Simulation summary

Formula	Space group	Theory	Result
In6Au4Rb	P-6m2	r²SCAN	number of electrons in occupied 4p states per Rb atom 6.0; Rb 4p-band center vs. EF (occupied states) -12.00 eV; number of electrons in occupied 5d states per Au atom 9.6; Au 5d-band center vs. EF (occupied states) -4.93 eV; number of electrons in occupied 5s states per In atom 1.3; In 5s-band center vs. EF (occupied states) -5.24 eV
ScHf3Fe4	R-3m	r²SCAN	number of electrons in occupied 3d states per Sc atom 2.0; Sc 3d-band center vs. EF (occupied states) -1.73 eV; number of electrons in occupied 5d states per Hf atom 3.2; Hf 5d-band center vs. EF (occupied states) -2.14 eV; number of electrons in occupied 3d states per Fe atom 7.0; Fe 3d-band center vs. EF (occupied states) -1.32 eV
RhNbTaTi	F-43m	r²SCAN	number of electrons in occupied 3d states per Ti atom 2.8; Ti 3d-band center vs. EF (occupied states) -1.60 eV; number of electrons in occupied 5d states per Ta atom 3.9; Ta 5d-band center vs. EF (occupied states) -2.23 eV; number of electrons in occupied 4d states per Nb atom 4.6; Nb 4d-band center vs. EF (occupied states) -1.60 eV
WV	Imma	r²SCAN	number of electrons in occupied 3d states per V atom 3.9; V 3d-band center vs. EF (occupied states) -1.55 eV; number of electrons in occupied 5d states per W atom 5.1; W 5d-band center vs. EF (occupied states) -2.29 eV
Al9Zn4Y11	Cmmm	r²SCAN	number of electrons in occupied 4d states per Y atom 2.3; Y 4d-band center vs. EF (occupied states) -1.93 eV; number of electrons in occupied 3d states per Zn atom 9.9; Zn 3d-band center vs. EF (occupied states) -7.56 eV; number of electrons in occupied 3p states per Al atom 2.4; Al 3p-band center vs. EF (occupied states) -2.18 eV
W2InLaBa3O12	R3m	r²SCAN	number of electrons in occupied 2p states per O atom 5.0; barycentre of the filled part of the O 2p band referenced to the valence band edge Ev -1.96 eV
MgLa3Ba3Te8	R-3m	r²SCAN+rVV10	number of electrons in occupied 5p states per Ba atom 6.0; Ba 5p-band center vs. EF (occupied states) -14.47 eV; number of electrons in occupied 5d states per La atom 1.9; number of electrons in occupied 4f states per La atom 0.2; La 4f-band center vs. EF (occupied states) -2.58 eV; number of electrons in occupied 5s states per Te atom 1.8
BaSr2CaNi	P4/mmm	r²SCAN	number of electrons in occupied 5p states per Ba atom 6.0; Ba 5p-band center vs. EF (occupied states) -14.86 eV; number of electrons in occupied 3d states per Ni atom 9.2; Ni 3d-band center vs. EF (occupied states) -1.35 eV
SnRu6La12	Im-3	r²SCAN	number of electrons in occupied 5s states per Sn atom 1.5; Sn 5s-band center vs. EF (occupied states) -6.99 eV; number of electrons in occupied 5p states per Sn atom 2.9; Sn 5p-band center vs. EF (occupied states) -1.68 eV
VAgF6	P42/mcm	r²SCAN	number of electrons in occupied 4d states per Ag atom 9.9; barycentre of the filled part of the Ag 4d band referenced to the valence band edge Ev -0.48 eV; number of electrons in occupied 3d states per V atom 2.6; barycentre of the filled part of the V 3d band referenced to the valence band edge Ev -5.55 eV; number of electrons in occupied 2p states per F atom 5.5; barycentre of the filled part of the F 2p band referenced to the valence band edge Ev -3.94 eV
MoW4Ta2	R-3m	r²SCAN	number of electrons in occupied 5d states per Ta atom 3.9; Ta 5d-band center vs. EF (occupied states) -2.45 eV; number of electrons in occupied 5d states per W atom 4.9; W 5d-band center vs. EF (occupied states) -2.65 eV; number of electrons in occupied 4d states per Mo atom 5.3; Mo 4d-band center vs. EF (occupied states) -2.36 eV
Ag2YbSe2	P-3m1	r²SCAN	number of electrons in occupied 4d states per Ag atom 9.9; Ag 4d-band center vs. EF (occupied states) -5.29 eV; number of electrons in occupied 5d states per Yb atom 1.6; number of electrons in occupied 4f states per Yb atom 13.9; Yb 4f-band center vs. EF (occupied states) -0.16 eV; number of electrons in occupied 4p states per Se atom 4.8